{"compound": "orthorhombic RbAlBr4", "space_group": "Pnma, no. 62", "method": "r2SCAN+rVV10", "electron density-of-states effective mass [m₀]": 0.37, "effective density of states in the conduction band at 300 K [cm^-3]": 5.7e+18, "ΔE to next CB [eV]": 0.44, "effective mass of holes [m₀]": 3.4, "density-of-states mass md* for holes [m₀]": 7.6, "NV (300 K) [cm^-3]": 5.3e+20}